Computed values

crystal & space group & method & result \\
\hline
monoclinic CsRb(NH$_{2}$)$_{2}$ & No. 6 & r2SCAN+rVV10 & avg. Bader charge (Cs) 0.80 e; avg. Bader charge (Rb) 0.83 e; avg. Bader charge (N) -1.33 e; avg. Bader charge (H) 0.26 e \\
tetragonal Hf$_{11}$Ga$_{10}$ & No. 139 & r²SCAN & avg. Bader charge (Hf) 1.24 e; avg. Bader charge (Ga) -1.37 e \\
VRh6Zn & P4/mmm & r²SCAN & avg. Bader charge (V) 1.32 e; avg. Bader charge (Rh) -0.30 e; avg. Bader charge (Zn) 0.50 e \\
monoclinic Ca$_{13}$In$_{14}$ & No. 12 & r²SCAN & avg. Bader charge (Ca) 1.32 e; avg. Bader charge (In) -1.22 e \\
cubic Rb$_{2}$NaVBr$_{6}$ & No. 225 & r2SCAN+U+rVV10 & avg. Bader charge (Rb) 0.88 e; avg. Bader charge (Na) 0.87 e; avg. Bader charge (V) 1.66 e; avg. Bader charge (Br) -0.71 e \\
tetragonal V$_{4}$MoRu & No. 123 & r²SCAN & avg. Bader charge (V) 0.51 e; avg. Bader charge (Mo) -0.72 e; avg. Bader charge (Ru) -1.31 e \\
CaAgUSe4 & Imma & r2SCAN+rVV10 & avg. Bader charge (Ag) 0.42 e; avg. Bader charge (Ca) 1.48 e; avg. Bader charge (U) 2.01 e; avg. Bader charge (Se) -0.98 e \\
C11H11ClFeSi & Cc & r2SCAN+rVV10 & avg. Bader charge (Fe) 0.83 e; avg. Bader charge (Si) 2.94 e; avg. Bader charge (C) -0.35 e; avg. Bader charge (H) 0.08 e; avg. Bader charge (Cl) -0.79 e \\